compound  space group  method  remark  density of states within about 0.4 eV of the Fermi energy [states/eV per atom]  electron spin polarization in an energy window around EF [%]
Co₂RhNiP₂  P6̄2m, No. 189  r2SCAN  doubtful  0.600  -60.55